Simulation summary

When NiCuAl (Pnma) is calculated with r2SCAN, the maximum ρλ over the transport axes is 16.3 ×10⁻¹⁶ Ω m².
We ran r2SCAN on MgPd2Zn5 (Pbam) and found that its reflectance at a wavelength of 450 nm is 57 %, its reflectance at a wavelength of 550 nm is 62 %, its reflectance at a wavelength of 633 nm is 67 % and its reflectance at a wavelength of 650 nm is 70 %.
We ran r²SCAN+U+rVV10 on Cs3AgCu2Cl8 (C2/m) and found that its formation energy is -1.40 eV per atom.
We ran r²SCAN+U on PbPuV2O8 (C2/m) and found that its principal component of the electric field gradient at the lead site is 13.5 ×10²¹ V/m², its (Vxx − Vyy)/Vzz at the Pb site is 0.99, its principal component of the electric field gradient at the vanadium site is 2.28 ×10²¹ V/m², its (Vxx − Vyy)/Vzz at the V site is 0.55, its absolute value of the nuclear quadrupole coupling constant of vanadium is 2.87 MHz and its highest NQR transition frequency for V is 0.595 MHz.